| crystal | case | theory | CQ(⁶⁷Zn) [MHz] | integrated spin magnetization in the atom's Voronoi volume [electrons] |
|---|---|---|---|---|
| B4 ZnO | O_i defect, charge +1, spin 1/2, about C1 symmetry, nucleus: Zn with 4 O at 1.91 to 2.07 Å, 2.07 Å from the atom with the most spin, mean of 2 alike | DD-PBE0 on HSE06 geometries | 39.6 | 0.007 |